r²SCAN+rVV10 run on cubic BaFeO3, substitutional Ga on the Fe site (Ga_Fe), on 1 of 7 sublattice sites (remark: doubtful: it includes the strain energy of another functional's geometry) finished: substitution energy E_sub = -0.54 eV
DFT-r2SCAN run on Al4N3P (space group P3m1), neutral P-on-Al antisite (P_Al) (site 4 of 4), 32-atom supercell, referenced to the pure elements finished: E_form = 0.59 eV
DFT-PBEsol run on MgTi2C(11-20) surface (space group R-3m), 7.7 Å thick layer finished: surface energy σ = 2.31 J/m2
DFT-HSE06 run on PdTl2F6(10-11) surface (space group P-3m1), 10.4 Å thick layer finished: ionization energy = 8.52 eV
mBEEF run on Ga3Al5P6As2 (space group Pm), neutral missing P atom (v_P) (site 1 of 6), 32-atom supercell, referenced to the pure elements (remark: doubtful: it includes the strain energy of another functional's geometry) finished: E_form = 4.67 eV
vdW-DF-cx run on Y2VAsO8 (space group I-4m2), neutral O self-interstitial (O_i), 36 atoms per supercell finished: calculated widest band gap in the vicinity of the Fermi level = 2.774 eV, calculated electronic gap between occupied and empty levels = 2.774 eV
DFT-PBEsol run on AuBiOS (space group Cmme), substitutional N on the O site (N_O), 12.5% N doping finished: DOS near EF (about ±0.4 eV) = 0.141 states/eV per atom
DFT-HSE06 run on K2H2AlOF5 (space group Cmcm), substitutional Ga on the Al site (Ga_Al), on 1 of 4 sublattice sites finished: calculated widest band gap in the vicinity of the Fermi level = 7.816 eV, calculated electronic gap between occupied and empty levels = 7.816 eV
MS0 run on Y2IrIn (space group P4/mmm), substitutional Hg on the In site (Hg_In), on 1 of 8 sublattice sites finished: DOS near EF (about ±0.4 eV) = 0.525 states/eV per atom
DFT-PBEsol run on Ti3SiGe2 (space group P63/mmc), substitutional Mn on the Ti site (Mn_Ti) (next to 6 Ge), on 1 of 18 sublattice sites finished: substitution energy E_sub = 1.84 eV
MACE-MPA-0 (machine-learned potential) run on SrPt2CuSi2(10-10) surface (space group P-3m1), 10.8 Å thick layer finished: surface energy σ = 1.31 J/m2
DFT-PBEsol run on Pd3AuBi2Sb6 (space group R-3), P substituting for Bi, 1 in 8 finished: substitution energy E_sub = -0.02 eV